Calculated properties

DFT (PBEsol) predicts that the band of the rock of SiH3 bonded to C (the higher in wavenumber of 2 such; 2 modes per cell) at the reacting site after the step SiH4(g) → SiH3* + H* (at the two atoms of one dimer (bare Si and bare C)) on (2×1) reconstruction of clean Si(001) (2.4 nm² supercell) (remark: not checked against measurements; the product may have lower forms; rough, from few k-points) has an in-plane infrared intensity Ix + Iy per cell of 1000 km/mol.

rev-vdW-DF2 predicts that the band of the O-C stretch of CH3 bonded to O (mixed with the bend of OH bonded to Si; skeletal bend at Si bonded to C and three O; 2 modes per cell) at the reacting site after the step O-H* + Si(nPr)(OMe)3 → O-Si(nPr)(OMe)2* + MeOH on a-SiO2 (4.1 OH/nm²) (1.5 nm² supercell) (remark: not checked against measurements; one small patch, and a learned potential made the glass; the product may have lower forms) has a per-cell infrared absorption intensity for light polarized normal to the surface of 66 km/mol.